According to GAM, ZrPdCoSi2 (C2, monoclinic) has an average DOS within approximately ±0.4 eV of the Fermi level of 0.625 states/eV per atom.

According to DFT-LDA, ZrTi5WN7 (R3m, rhombohedral) has a calculated bandgap of 0.00 eV.

At the r2SCAN meta-GGA level, Ti4PdCu (P4/mmm) shows an enthalpy of formation of -0.29 eV/atom.

At the GGA-PBEsol level, gamma′-Ni3Al (Pm-3m) shows a cell volume per atom of 10.9 Å3/atom.

At the PET-MAD-S 1.6 (machine-learned potential) level, Sn2Au2Mg2Sr (R-3m, rhombohedral) shows a single-crystal elastic constant C44 of 21.73 GPa, a Poisson's ratio from the Hill-averaged bulk and shear moduli of 0.292, a polycrystalline longitudinal elastic wave velocity vl of 3.353 km/s, a polycrystalline transverse sound velocity of 1.818 km/s and a Debye temperature from elastic wave velocities of 209.9 K.

At the r2SCAN meta-GGA level, MnV5Si2 (P-4m2, tetragonal) (+1.5% uniaxial strain along [001]) shows an a-axis lattice constant of 4.600 angstrom, a cell length c of 4.704 angstrom, a density of 6.103 g/cm3, a ⟨dNN⟩ of 2.380 angstrom, a shortest Mn–neighbor distance in the first coordination shell of 2.352 angstrom and a longest Mn–X distance (X = first-shell neighbor) of 2.828 angstrom.

According to HSE06 hybrid DFT, MoMnAs2 (Pmn2_1, orthorhombic) (spins parallel) has a maximum local spin moment of 3.592 μ_B.

According to PET-OMat-S (machine-learned potential), PtCoCa2N (P4/mmm, tetragonal) has a Hill-averaged shear modulus GH of 44.04 GPa, a Young's modulus (Voigt–Reuss–Hill average) of 113.3 GPa, a single-crystal elastic constant C11 of 137.7 GPa, a single-crystal elastic constant C12 of 32.26 GPa, a single-crystal elastic constant C13 of 50.14 GPa and a single-crystal elastic constant C33 of 326.8 GPa.

At the SevenNet-0 (machine-learned potential) level, MoMn3Pd12 (P4/mmm) shows a Hill-averaged shear modulus GH of 41.41 GPa, a Young's modulus (Voigt–Reuss–Hill average) of 111.9 GPa, a single-crystal elastic constant C11 of 157.9 GPa, a single-crystal elastic constant C12 of 110.8 GPa, a single-crystal elastic constant C13 of 109.6 GPa and a single-crystal elastic constant C33 of 149.0 GPa.

According to r2SCAN meta-GGA, Al7As3Bi4 (R3m, rhombohedral) has an enthalpy of formation of -0.20 eV/atom.

At the TPSS level, Al2CoTi (P4/mmm, tetragonal) shows an enthalpy of formation of -0.50 eV/atom.

At the HSE06 hybrid DFT level, MnTe2 (manganese ditelluride) (Cmce, orthorhombic) shows a magnetic moment per atom of 1.05 μ_B/atom.